NiSe (space group R-3m), sheet, 1 layer by DFT-LDA -> workfunction 4.69 eV
(010)-oriented InAl₃P₄ surface (space group Cm, No. 8), 9.8 Å slab by PBEsol+D3(BJ) -> E_vac − E_CBM 3.94 eV